potassium cerium thorium selenide (K4Ce3ThSe8) [R-3m, rhombohedral] by r2SCAN+rVV10 → shortest Th–Se bond length 2.95 angstrom, shortest Ce–Se bond length 2.99 angstrom, shortest K–Se bond length 3.28 angstrom
intermetallic HfNi2Zn3 [P6/mmm, hexagonal] by r2SCAN meta-GGA → interband ε_2 at 0.5 eV 65, interband ε_2 at 0.75 eV 32, interband ε_2 at 1 eV 30, interband ε_2 at 1.25 eV 28, interband ε_2 at 1.5 eV 29, interband ε_2 at 2 eV 15
potassium copper manganese chloride (K3Cu2MnCl9) [P-3m1, trigonal] by r2SCAN+U → shortest Cu–Cl bond length 2.41 angstrom, shortest Mn–Cl bond length 2.46 angstrom, shortest K–Cl bond length 3.41 angstrom
samarium rhenium oxide (Sm3ReO8) [P21/c, monoclinic] by r2SCAN meta-GGA → electron DOS effective mass 3.2 m_0, CB effective density of states at room temperature 1.4e+20 cm^-3, energy separation to the next conduction band 0.02 eV, valence-band hole effective mass 9.0 m_0, m_dh* 8.6 m_0, N_V (300 K) 6.3e+20 cm^-3
rubidium cerium oxide (Rb5CeO4) [Cmmm, orthorhombic] by r2SCAN+rVV10 → shortest Ce–O bond length 2.15 angstrom, shortest Rb–O bond length 2.65 angstrom
cesium thallium neptunium chloride (Cs3Tl2NpCl9) [P-3m1, trigonal] by r2SCAN+rVV10 shifted to the HSE06 gap → calculated absorption edge offset above E_g 0.08 eV, photon energy at which the direct absorption coefficient reaches 10 μm⁻¹ 4.25 eV, optical absorption coefficient for vertical transitions at a wavelength of 589 nm 7.9 per μm, ideal solar cell efficiency for a 0.5 μm thick absorber with direct absorption only 25.5 %
Au3Zn [R1] by r2SCAN meta-GGA → optical dielectric constant (real part, 633 nm) -16, imaginary part of the relative permittivity at 633 nm 7.8
GdPd2In [Fm-3m] by r2SCAN meta-GGA → average Bader charge of Gd 1.58 e, average Bader charge of Pd -0.91 e, average Bader charge of In 0.23 e
cesium carbide (CsC10) [Im-3, cubic] by r2SCAN shifted to the HSE06 gap → long-wavelength index of refraction 3.53, clamped-ion dielectric permittivity ε(∞) 12.5, optical constant n at 589 nm 3.16, photon energy at which the direct absorption coefficient reaches 1 μm⁻¹ 0.90 eV, calculated absorption edge offset above E_g 0.00 eV, photon energy at which the direct absorption coefficient reaches 10 μm⁻¹ 0.94 eV
K2SiO3 [Cmce, orthorhombic] by r2SCAN meta-GGA → valence-band separation E_v1 − E_v2 0.00 eV
C12H10CdN6O3 [P-1, triclinic] by r2SCAN+rVV10 → electron DOS effective mass 7.0 m_0, CB effective density of states at room temperature 4.7e+20 cm^-3, energy separation to the next conduction band 0.01 eV, valence-band hole effective mass 16 m_0, m_dh* 12 m_0, N_V (300 K) 1e+21 cm^-3
strontium titanium niobium oxide (Sr2TiNbO6) [P4/mmm, tetragonal] by r2SCAN+U → mean atomic volume 13 Å³ per atom
intermetallic TiPd3Cu [Cmcm, orthorhombic] by r2SCAN meta-GGA → ⟨ε_2^inter⟩ (800–2500 nm) 35
lead bismuth indium sulfide (Pb2BiInS5) [Cmc21, orthorhombic] by r2SCAN+rVV10 → average Bader charge of Pb 1.11 e, average Bader charge of Bi 1.34 e, average Bader charge of In 1.30 e, average Bader charge of S -0.97 e
calcium ruthenium iridium carbide (CaRuIrC2) [I-4m2, tetragonal] by r2SCAN meta-GGA (remark: metallic, and in good metals electrons carry most of the heat) → B/G 2.73, v_l 4.81 km s⁻¹, S-wave velocity V_S 2.38 km s⁻¹, average acoustic velocity 2.68 km s⁻¹, Debye temp. 329 K, glass limit of κ_lat 0.91 W/(m·K)
intermetallic MnPd12Pt3 [P4/mmm, tetragonal] by r2SCAN meta-GGA → Mn 3d partial density of states at the Fermi level per eV per Mn atom 0.14, Pd 4d partial density of states at the Fermi level per eV per Pd atom 1.26, Pt 5d partial density of states at the Fermi level per eV per Pt atom 1.62